Calculated properties

According to r2SCAN+U, RbTl2PuBr6 (P21/c) has a magnetisation μ$_{0M}$ of 0.15 T.
According to r2SCAN meta-GGA, CaIn(BO$_{3}$)$_{2}$ (No. 148) has a magnetisation μ$_{0M}$ of 0.10 T and a DOS spin polarization at E$_{F}$ of -100 %.
According to r2SCAN+U, TlBaPuCl$_{6}$ (No. 9) has a magnetisation μ$_{0M}$ of 0.22 T.
According to r2SCAN meta-GGA, Co$_{2}$PdP (No. 63) has a magnetisation μ$_{0M}$ of 0.55 T and a DOS spin polarization at E$_{F}$ of -28 %.
According to r2SCAN meta-GGA, Ni12Ga3Si (P4/mmm) has a magnetisation μ$_{0M}$ of 0.22 T and a DOS spin polarization at E$_{F}$ of -65 %.
At the r2SCAN+U level, K$_{4}$PuO$_{5}$ (No. 2) shows a magnetisation μ$_{0M}$ of 0.13 T.
At the r2SCAN+U level, Cu2Ti3Nb(PO4)6 (R3) shows a magnetisation μ$_{0M}$ of 0.026 T.
According to r2SCAN meta-GGA, YCo$_{3}$C (No. 221) has a magnetisation μ$_{0M}$ of 0.69 T and a DOS spin polarization at E$_{F}$ of 23 %.
According to r2SCAN meta-GGA, U$_{2}$PtAl$_{3}$ (No. 194) has a magnetisation μ$_{0M}$ of 0.45 T and a DOS spin polarization at E$_{F}$ of 31 %.
At the r2SCAN+U level, tetragonal Ca2UF8 (I4/mmm, #139) shows a magnetisation μ$_{0M}$ of 0.14 T.
According to r2SCAN+U, KCr$_{2}$HfO$_{8}$ (No. 12) has a magnetisation μ$_{0M}$ of 0.059 T.
At the r2SCAN+U level, Zn3Fe4Mo6O24 (P-1) shows a magnetisation μ$_{0M}$ of 0.32 T.